DFT results

## CNAS (Al₃Ca₃NbO₁₄Si₂), electrons in the conduction band
HSE06 with spin–orbit coupling results
highest power factor over relaxation time (300 K): 13 ×10¹⁰ W/(m K² s)
highest power factor over relaxation time (600 K): 17 ×10¹⁰ W/(m K² s)
highest power factor over relaxation time (900 K): 15 ×10¹⁰ W/(m K² s)

## Ag2CuPSe4 (I-4), electrons
r²SCAN with spin–orbit coupling results
remark: The undoped crystal's own electrons and holes change the coefficient by 10 μV/K or more up to 10¹⁸ per cm³ at 900 K, and the second set's often at heavier doping and lower temperature too. Those values hang on the gap, and on giving electrons and holes the same relaxation time. r2SCAN usually makes a gap too narrow. HSE06 gives these bands a gap of 1.22 eV
highest power factor over relaxation time (300 K): 3.4 ×10¹⁰ W/(m K² s)
highest power factor over relaxation time (600 K): 12 ×10¹⁰ W/(m K² s)
highest power factor over relaxation time (900 K): 23 ×10¹⁰ W/(m K² s)

## S₄Y₂Zn thiospinel, hole carriers
r²SCAN with spin–orbit coupling results
remark: The undoped crystal's own electrons and holes change the coefficient by 10 μV/K or more up to 10¹⁸ per cm³ at 900 K, and the second set's often at heavier doping and lower temperature too. Those values hang on the gap, and on giving electrons and holes the same relaxation time. r2SCAN usually makes a gap too narrow. HSE06 gives these bands a gap of 1.61 eV
highest power factor over relaxation time (with a coefficient of at least 100 microvolt per K, 300 K): 11 ×10¹⁰ W/(m K² s)

## Ca[B(OH)4]2·2H2O (P2/c), electrons
r²SCAN with spin–orbit coupling results
highest power factor over relaxation time (300 K): 3.1 ×10¹⁰ W/(m K² s)
highest power factor over relaxation time (600 K): 8.5 ×10¹⁰ W/(m K² s)
highest power factor over relaxation time (900 K): 15 ×10¹⁰ W/(m K² s)

## Rb4SnO4 (P-1), electrons
HSE06 with spin–orbit coupling results
highest power factor over relaxation time (300 K): 2.7 ×10¹⁰ W/(m K² s)
highest power factor over relaxation time (600 K): 7.4 ×10¹⁰ W/(m K² s)
highest power factor over relaxation time (900 K): 13 ×10¹⁰ W/(m K² s)

## h-MgO (P63/mmc), holes
HSE06 with spin–orbit coupling results
highest power factor over relaxation time (300 K): 5.0 ×10¹⁰ W/(m K² s)
highest power factor over relaxation time (600 K): 19 ×10¹⁰ W/(m K² s)
highest power factor over relaxation time (900 K): 49 ×10¹⁰ W/(m K² s)

## AgIn₂SbTe₂ (I-4m2, no. 119), electrons in the conduction band
HSE06 with spin–orbit coupling results
highest power factor over relaxation time (with a coefficient of at least 100 microvolt per K, 600 K): 2.1 ×10¹⁰ W/(m K² s)

## CuSrTe₃Y (Cmcm, no. 63), hole carriers
r²SCAN with spin–orbit coupling results
remark: The undoped crystal's own electrons and holes change the coefficient by 10 μV/K or more up to 10¹⁹ per cm³ at 900 K, and the second set's often at heavier doping and lower temperature too. Those values hang on the gap, and on giving electrons and holes the same relaxation time. r2SCAN usually makes a gap too narrow. HSE06 gives these bands a gap of 0.97 eV
highest power factor over relaxation time (with a coefficient of at least 100 microvolt per K, 300 K): 3.7 ×10¹⁰ W/(m K² s)